{"formula": "HfZrS2Se2", "sg": "P1", "case": "P1 order with 50% unlike pairs", "xc": "PBE", "V/N [Å³/atom]": 32.6}
{"formula": "cubic molybdenum(IV) oxide", "sg": "Fm-3m, #225", "xc": "LAK", "largest local spin magnetic moment μ_spin [Bohr magnetons]": 1.861}
{"formula": "monoclinic SnHfSi2O8", "sg": "Pm, #6", "case": "ordering with Pm symmetry, 44% of pairs unlike", "xc": "LDA", "remark": "doubtful: it includes the strain energy of another functional's geometry", "configurational energy relative to the ordered Pm structure containing 22% unlike pairs [meV/atom]": 0.013}
{"formula": "cubic CuCr2Se4", "sg": "Fd-3m, #227", "xc": "HSE06", "largest local spin magnetic moment μ_spin [Bohr magnetons]": 3.161, "measured": "ordered moment 2.3179 μB (spinel, for Cr, 298 K, B site)"}
{"formula": "orthorhombic Fe6Co5Ni", "sg": "Pmmm, #47", "case": "uniaxial strain ε = -0.8% along [010]", "xc": "MACE-MPA-0 (machine-learned potential)", "ΔE vs. the undeformed cell [meV/atom]": 0.354, "σ_uniaxial (tensile > 0) [GPa]": -1.234}
{"formula": "trigonal GeSi3C3Sn", "sg": "P3m1, #156", "case": "uniaxial strain ε = -0.5% along [1-100]", "xc": "PBEsol", "remark": "doubtful", "lattice parameter c [Å]": 11.47, "minimum first-shell coordination distance d_min of Ge [Å]": 2.286}
{"formula": "rhombohedral ZnCdGaAl3O8", "sg": "R3m, #160", "xc": "HSE06@PBE", "calculated electronic band gap [eV]": 4.56}
{"formula": "La2PtO4", "sg": "I4/mmm", "xc": "PBEsol", "DOS within ~0.2 eV of EF [states/eV per atom]": 0.279}